DFT results

Crystal, Case, Theory, Remark, Result
fully strained Al₀.₂₅Ga₀.₇₅N epilayer on GaN(0001), N atom (bonded to 4 Ga at 1.94 to 1.96 Å; 3.2 Å from the defect's centre; 6.1 Å into the GaN from the interface at the N face (000-1) of GaN) at an N vacancy (charge 0; spin moment 1 μB; 6.2 Å into the GaN from the interface at the N face (000-1) of GaN) in a stack, PBEsol ΔSCF on HSE06 geometries, atoms' shifts narrowly missed their lab check; one small model of the interface; the alloy is an ordered stand-in, "initial-state term of the N 1s XPS chemical shift, measured from the mean peak position within the GaN layer of the defect-free model 0.03 eV; final-state shift ΔE_fin(N 1s) relative to the defect-free GaN interior mean -0.16 eV"
CCCHCC adsorbate on the CoAl(110) slab with mixed Al–Co termination and a pre-existing I adlayer of 3.3 atoms/nm², in-plane cell area 0.91 nm², r²SCAN+rVV10//rev-vdW-DF2, the same calculation in rev-vdW-DF2 missed its lab check on clean surfaces; the slab's lower magnetic state isn't used, "formation energy (reference species: CH₄(g), H₂(g)) 8.51 eV; ΔE_ads relative to the clean surface (positive = weaker adsorption) 1.02 eV"